{"compound": "non-crystalline InGaZnO₄", "system": "O vacancy holding one H (charge 0; as H on metal; the missing O was bonded to 2 Ga and 1 Zn; nearest metals Ga at 1.7 Å, Ga at 1.8 Å, Zn at 2.0 Å, Zn at 3.8 Å and In at 3.8 Å)", "method": "DFT (r2SCAN)", "remark": "not checked against measurements; a learned potential made the glass; it may ionize in a larger cell; this form is never the stable one in HSE06", "standard deviation of the whole ESR pattern from In, Ga and H hyperfine splittings [mT]": 86.6, "standard deviation of the whole ESR pattern from In, Ga and H hyperfine splittings (without the nucleus that adds most) [mT]": 7.5, "participation ratio of the spin (as a share of a cell of about 170 atoms)": 0.034}